Crystal  Space group  Method  Result
La6As2PTe3  C2/m, #12  r2SCAN+rVV10  ε″ (interband, 3 eV) 5.8; ε″ (interband, 5 eV) 8.6
NiPt6Sb  Fmmm, #69  r²SCAN  average spin moment per Ni atom including induced moments 1.24 μ_B